Calculated properties

hexagonal VCu₃ (#194)
functional: PBEsol+SOC
electronic density of states near the Fermi level (within about 0.2 eV): 0.933 states/eV per atom
maximum local spin moment: 1.746 μB
maximum absolute local orbital moment: 0.006 μB

Pt2NiCuAl6 (P3m1)
functional: MACE-MPA-0 (machine-learned potential)
remark: without LO-TO splitting
ω_max(Γ): 374 cm-1

Sr4Pd8Bi3Sb (Fmm2), -3% biaxial strain in the (010) plane
functional: PBEsol
cell volume per atom: 22.9 Å³/atom

trigonal AlBN₂ (#156), -0.75% (0001) biaxial strain
functional: GW (G₀W₀@PBE)
calculated direct gap E_g,dir: 6.728 eV

orthorhombic ZrNiAs (#63), +1.6% (001) biaxial strain
functional: LDA
electronic density of states near the Fermi level (within about 0.2 eV): 0.860 states/eV per atom

rhombohedral AuAlSe₂ (#166)
functional: LDA
remark: doubtful
CBM effective mass: 0.29 m₀

orthorhombic WAs (#63), +3% (001) biaxial strain
functional: SCAN
electronic density of states near the Fermi level (within about 0.4 eV): 0.541 states/eV per atom

KClF6 (R-3m), +0.8% biaxial strain in the (11-20) plane
functional: HSE06
remark: doubtful: two programs disagree under PBEsol
CBM effective mass: 1.77 m₀